Calculations on a rhodium-for-copper substitution in chalcopyrite InCuTe2 (1 in 8) with PET-OMat-S+D3(BJ) (machine-learned potential) yield a substitution energy E_sub of 0.84 eV.

With r²SCAN+SOC, we obtain for a carbon-for-phosphorus substitution in RhCaP in P2_13, cubic (1 in 8) (remark: doubtful: it includes the strain energy of another functional's geometry) a substitution energy E_sub of 2.62 eV.